PBEsol run on CrAu2 (I4/mmm), neutral Au-on-Cr antisite, 24-atom cell finished: D(E) averaged from about 0.4 eV below to about 0.4 eV above EF = 0.641 states/eV per atom, spin polarisation of the electronic states near the Fermi level = 12.44 %, total spin moment per cell = 3.794 Bohr magnetons, highest spin magnetic moment among all atomic sites = 3.352 Bohr magnetons
r2SCAN run on Sc₄AsSb₃ (Cmmm, orthorhombic), Ge replacing As, on 1 of 4 sublattice sites finished: substitution energy E_sub = 1.67 eV
LDA run on La₄SnAsS₂ (P2/m, monoclinic), Pb replacing As, on 1 of 4 sublattice sites finished: D(E) averaged from about 0.4 eV below to about 0.4 eV above EF = 0.355 states/eV per atom
HSE06 run on YCuP (I4₁md, tetragonal), (1 1 0) face, film 6.9 angstroms in thickness finished: calculated band gap Eg = 0.00 eV
LDA run on Sc4CNO2 (I4/mmm), neutral Sc vacancy (next to 2 C, 2 N and 2 O), 40-atom cell, from the pure elements (remark: doubtful: it includes the strain energy of another functional's geometry) finished: defect formation enthalpy ΔHf = 6.20 eV
HSE06 run on ZrCu₂Si₂ (I4/mmm, tetragonal) (remark: doubtful: it includes the strain energy of another functional's geometry) finished: E_f = -0.50 eV per atom
PET-OMat-S (machine-learned potential) run on NbRh (Pmma, orthorhombic), (0 0 1) face, film 4.8 angstroms in thickness finished: surface energy σ = 1.93 J/m2
PBE0@PBE run on β-cristobalite-type GeO₂ (I-42d, tetragonal), (1 1 0) face, film 9.0 angstroms in thickness finished: calculated minimum direct band gap = 5.002 eV; vs experiment: bulk GeO2 (rutile, P42/mnm): optical gap 5.35 eV (direct-allowed transition)
PBEsol run on RbKZnGe (Amm2) finished: direction-averaged hole mass mh (harmonic mean) = 1.073 m_0, isotropic shear modulus μ (Hill approximation) = 7.91 GPa, modulus of elasticity (Hill average) = 20.50 GPa, VRH Poisson's ratio = 0.295, longitudinal sound velocity vl (polycrystalline) = 2.825 km s⁻¹, vt (polycrystal) = 1.524 km s⁻¹
r2SCAN run on WNi₂ (P6/mmm, hexagonal), (10-10) face, film 7.0 angstroms in thickness finished: calculated band gap Eg = 0.00 eV
r2SCAN+SOC run on Cu₈Sb (I4/mmm, tetragonal), (1 1 0) face, film 11.0 angstroms in thickness finished: D(E) averaged from about 0.2 eV below to about 0.2 eV above EF = 0.296 states/eV per atom
HSE06 run on A15 Mo₃Al (Pm-3n, cubic), Bi replacing Al, on 1 of 8 sublattice sites finished: substitution energy E_sub = 2.79 eV
LDA run on Mg₃TiRh₄ (P4/mmm, tetragonal), Pd replacing Rh, on 1 of 16 sublattice sites finished: D(E) averaged from about 0.4 eV below to about 0.4 eV above EF = 0.387 states/eV per atom
HSE06 run on Na₂ZrSe₃ (C2/m, monoclinic), Mg replacing Na (site 1 of 3), on 1 of 12 sublattice sites finished: calculated largest eigenvalue gap in the neighborhood of the Fermi level = 1.522 eV, highest spin magnetic moment among all atomic sites = 0.137 Bohr magnetons
HSE06 run on spinel ZnGa₂O₄ (Fd-3m, cubic), As replacing Ga, on 1 of 8 sublattice sites finished: lattice parameter a = 8.403 Å, doped-site bond distance d_avg, averaged over the 6 nearest neighbours = 2.118 Å, volume change per atom = 2.428 %
r2SCAN run on Si₇C₅Ge₂ (Imm2, orthorhombic), P replacing Ge, on 1 of 4 sublattice sites finished: substitution energy E_sub = -0.97 eV
PET-OMat-S (machine-learned potential) run on TlGeVCl₆ (P312, trigonal) finished: C44 = 6.12 GPa, VRH Poisson's ratio = 0.345
r2SCAN run on Ca₆Ir₆Al₂Ga (Immm, orthorhombic) finished: D(E) averaged from about 0.4 eV below to about 0.4 eV above EF = 0.450 states/eV per atom, mixing enthalpy with respect to Immm Ca₂Ir₂Ga and Immm Ca₂Ir₂Al = -0.098 meV/atom
r2SCAN run on MgTl₂SiTeSe₃ (Cm, monoclinic) finished: mean nearest-neighbour (NN) distance of tellurium for a coordination number of 2 = 2.691 Å, mean nearest-neighbour (NN) distance of selenium for a coordination number of 2 = 2.446 Å
rVV10 run on CoSeBr (P-1), Bi substituting for Se, 1 in 12 finished: total spin moment per cell = 0.997 Bohr magnetons, highest spin magnetic moment among all atomic sites = 0.323 Bohr magnetons
r2SCAN run on PtNi2Si3 (R3m), (11-20) surface, 5.6 Å film (remark: doubtful: the cells may differ in a second way, such as a distortion that only some of them made, so their differences needn't come from the stated change) finished: surface energy σ = 1.61 J/m2
PBEsol run on Ce₂In (P6₃/mmc, hexagonal), (11-20) face, film 8.1 angstroms in thickness finished: mean NN distance = 3.069 Å, z_max − z_min of the slab's atomic positions = 5.660 Å, separation of the closest pair of atoms = 2.927 Å
r2SCAN run on Mn12Ge5 (R32), neutral Mn-on-Ge antisite (10-fold site), 34-atom cell finished: D(E) averaged from about 0.4 eV below to about 0.4 eV above EF = 0.692 states/eV per atom, spin polarisation of the electronic states near the Fermi level = -45.48 %, total spin moment per cell = 87.65 Bohr magnetons, highest spin magnetic moment among all atomic sites = 3.847 Bohr magnetons
MACE-MPA-0 (machine-learned potential) run on PtAl₃ (Pnma, orthorhombic) finished: volume per atom = 16.5 Å^3/atom